{"compound": "orthorhombic Pt2Mg3Ge3", "space_group": "Cmcm, #63", "method": "DFT (r2SCAN)", "λ_dip (reflectance) [nm]": 480, "reflectance at the local minimum of the reflection spectrum [%]": 48}
{"compound": "monoclinic KSbS3", "space_group": "P21, #4", "method": "r2SCAN+rVV10 shifted to the HSE06 gap", "RI (long-wavelength limit)": 2.38, "ε∞": 5.64, "refractive index at a wavelength of 589 nm": 2.62, "double refraction at long wavelengths": 0.260, "birefringence at 589 nm": 0.434, "threshold energy for direct absorption of 1 per micrometer [eV]": 2.58}
{"compound": "rhombohedral CrScS3", "space_group": "R-3, #148", "method": "DFT (r2SCAN)", "electron effective mass m* [m0]": 1.30}
{"compound": "orthorhombic CoFrO2", "space_group": "Cmcm, #63", "method": "r2SCAN+U", "average QTAIM atomic volume of Fr [Å3]": 41.9, "average QTAIM atomic volume of Co [Å3]": 13.3, "average QTAIM atomic volume of O [Å3]": 16.6}